{"compound": "Ru_6 cluster on the clean Ta-terminated θ-TaN(0001) surface", "system": "adsorbed without reacting with the surface", "method": "r²SCAN+rVV10", "remark": "this method missed its lab check; the program warned about an electronic state; the slab's magnetism may be an artefact", "energy of the heaped or upright form less the flat-lying form [eV]": 3.41}
{"compound": "a 5-atom Cu cluster on TiN(111), with a full layer of O in the places of the next N, and H on one O in three", "system": "unreacted with the surface", "method": "DFT-PBEsol", "remark": "the same calculation in r2SCAN+rVV10 missed its lab check; an idealized termination; the flat form isn't level", "energy of the heaped or upright form less the flat-lying form [eV]": -0.26}
{"compound": "5-atom tantalum nucleus on α-cristobalite SiO2(101) bearing 4.9 single (non-geminal) silanols per nm²", "system": "adsorbed without reacting with the surface", "method": "r²SCAN+rVV10", "remark": "this method missed its lab check; may include a change of the surface itself; rests on an intact structure that is metastable against reacting with the surface; the program warned about an electronic state; the flat form may be barely stable, or a saddle; the flat form isn't level", "energy of the heaped or upright form less the flat-lying form [eV]": -3.04}
{"compound": "a 3-atom Rh cluster on monolayer WS2", "system": "unreacted with the surface", "method": "r²SCAN+rVV10", "remark": "this method missed its lab check", "energy of the heaped or upright form less the flat-lying form [eV]": 0.42}
{"compound": "a 4-atom Au cluster on bare WC(0001), ending in W", "system": "unreacted with the surface", "method": "RPBE", "remark": "the same calculation in r2SCAN+rVV10 missed its lab check; a larger cell may hold a lower, longer shape", "energy of the heaped or upright form less the flat-lying form [eV]": 0.27}
{"compound": "cluster of 2 Bi atoms on the bare monoclinic HfO2(-111) surface", "system": "adsorbed without reacting with the surface", "method": "r²SCAN+rVV10", "remark": "this method missed its lab check", "energy of the heaped or upright form less the flat-lying form [eV]": 0.84}
{"compound": "4-atom Mo cluster on the Cu(111) surface", "system": "adsorbed without reacting with the surface", "method": "RPBE", "remark": "the same calculation in r2SCAN+rVV10 missed its lab check", "energy of the heaped or upright form less the flat-lying form [eV]": 0.91}
{"compound": "6-atom Mo cluster on the Ta(110) surface", "system": "adsorbed without reacting with the surface", "method": "r²SCAN+rVV10", "remark": "this method missed its lab check", "energy of the heaped or upright form less the flat-lying form [eV]": 1.54}
{"compound": "3-atom iridium cluster on an unsupported MoS2 monolayer with one out of 16 upper-layer S atoms missing", "system": "adsorbed without reacting with the surface", "method": "DFT-PBEsol", "remark": "the same calculation in r2SCAN+rVV10 missed its lab check", "energy of the heaped or upright form less the flat-lying form [eV]": 1.47}
{"compound": "Ti_3 on unpassivated Si(100) p(2×2) (buckled-dimer reconstruction)", "system": "adsorbed without reacting with the surface", "method": "DFT-PBEsol", "remark": "the same calculation in r2SCAN+rVV10 missed its lab check; may include a change of the surface itself; an atom lies within the surface; rests on an intact structure that is metastable against reacting with the surface; the flat form isn't level", "energy of the heaped or upright form less the flat-lying form [eV]": 1.56}
{"compound": "Al_4 on Ru(0001)-(2×2)-O (0.25 ML, hcp sites)", "system": "adsorbed without reacting with the surface", "method": "DFT-PBEsol", "remark": "the same calculation in r2SCAN+rVV10 missed its lab check; a larger cell may hold a lower, longer shape; rests on an intact structure that is metastable against reacting with the surface", "energy of the heaped or upright form less the flat-lying form [eV]": 1.09}
{"compound": "Au_4 cluster on the clean α-Al2O3(0001) surface", "system": "adsorbed without reacting with the surface", "method": "DFT-PBEsol", "remark": "the same calculation in r2SCAN+rVV10 missed its lab check; the flat form isn't level", "energy of the heaped or upright form less the flat-lying form [eV]": 0.16}
{"compound": "4-atom Ta cluster on the Ti(0001) surface", "system": "adsorbed without reacting with the surface", "method": "r²SCAN+rVV10", "remark": "this method missed its lab check; the slab's magnetism may be an artefact", "energy of the heaped or upright form less the flat-lying form [eV]": 1.97}
{"compound": "2-atom rhodium cluster supported on β-Si3N4(10-10) bearing 4.5 NH2 and 4.5 NH per square nanometre", "system": "adsorbed without reacting with the surface", "method": "r²SCAN+rVV10", "remark": "this method missed its lab check; may include a change of the surface itself; an atom lies within the surface", "energy of the heaped or upright form less the flat-lying form [eV]": -0.05}
{"compound": "adsorbed manganese cluster of 6 atoms on clean GaN(10-10)", "system": "adsorbed without reacting with the surface", "method": "DFT-PBEsol", "remark": "the same calculation in r2SCAN+rVV10 missed its lab check; a larger cell may hold a lower, longer shape; the flat form isn't level", "energy of the heaped or upright form less the flat-lying form [eV]": 0.34}
{"compound": "W_4 cluster on the clean α-MoO3(010) surface", "system": "adsorbed without reacting with the surface", "method": "DFT-PBEsol", "remark": "the same calculation in r2SCAN+rVV10 missed its lab check; an atom lies within the surface; a larger cell may hold a lower, longer shape; rests on an intact structure that is metastable against reacting with the surface; the flat form isn't level", "energy of the heaped or upright form less the flat-lying form [eV]": -0.63}